DFT results

We ran rVV10 on Al2Te5 (#36) (-1% (001) biaxial strain) and found that its lowest zone-centre optic mode frequency (negative when imaginary) is 19.16 1/cm. We ran PET-OMat-S (machine-learned potential) on Sc2TeS (R3m) (-1% biaxial strain in the (11-20) plane) and found that its lowest zone-centre optic mode frequency (negative when imaginary) is 140.1 1/cm. When FeMn2Ti3 (#123) is calculated with r2SCAN (remark: doubtful), the lowest zone-centre optic mode frequency (negative when imaginary) is -60.49 1/cm. We ran LDA on CuLaMgP2 (#156) and found that its lowest zone-centre optic mode frequency (negative when imaginary) is 106.4 1/cm. We ran MACE-MPA-0 (machine-learned potential) on NaMg2Cd2P3 (R-3m) and found that its lowest zone-centre optic mode frequency (negative when imaginary) is 48.19 1/cm. We ran vdW-DF3-opt2 on Cs4TeSe (#123) and found that its lowest zone-centre optic mode frequency (negative when imaginary) is 37.11 1/cm. We ran HSE06 on SnCuZr2 (#123) (same cell size and shape as Ti2CuSn) and found that its lowest zone-centre optic mode frequency (negative when imaginary) is 149.2 1/cm. When PtNiCuAl3 (P3m1) is calculated with PBEsol, the lowest zone-centre optic mode frequency (negative when imaginary) is 91.78 1/cm, the ab-plane electron-phonon resistivity at 300 K is 8.805 μΩ·cm, the phonon contribution to the c-axis resistivity at 300 K is 13.25 μΩ·cm, the λ_ep is 0.319 and the electron mean free path λ (300 K) is 15.60 nm. When Al2TiSi (#139) is calculated with LDA, the lowest zone-centre optic mode frequency (negative when imaginary) is 198.1 1/cm. When orthorhombic Ni3Ta is calculated with r2SCAN, the lowest zone-centre optic mode frequency (negative when imaginary) is 110.5 1/cm. We ran PBEsol on NiCu2SiO4 (#10) (uniaxial [001] strain of +1.6%, laterally clamped) and found that its lowest zone-centre optic mode frequency (negative when imaginary) is 85.01 1/cm. We ran r2SCAN on L12 Rh3Sc and found that its lowest zone-centre optic mode frequency (negative when imaginary) is 152.3 1/cm, its λ_ep is 0.445 and its electron mean free path λ (300 K) is 6.537 nm. When Nb2O5 (Fdd2) is calculated with PBEsol, the lowest zone-centre optic mode frequency (negative when imaginary) is 24.83 1/cm, the one-third of the trace of the high-frequency dielectric tensor is 2.744 and the static refractive index n(0) averaged over directions is 1.657. Experimentally, Nb2O5 (B, C2/c) has a refractive index of 2.64 (at 632.8 nm). When NbNaCs2Se4 (#121) is calculated with AM05, the lowest zone-centre optic mode frequency (negative when imaginary) is 27.51 1/cm. We ran PET-MAD-S 1.6 (machine-learned potential) on TlScGeBr6 (#149) and found that its lowest zone-centre optic mode frequency (negative when imaginary) is 20.95 1/cm. When Bi4Mg4Rb2KCs (#107) is calculated with LDA, the lowest zone-centre optic mode frequency (negative when imaginary) is 49.52 1/cm.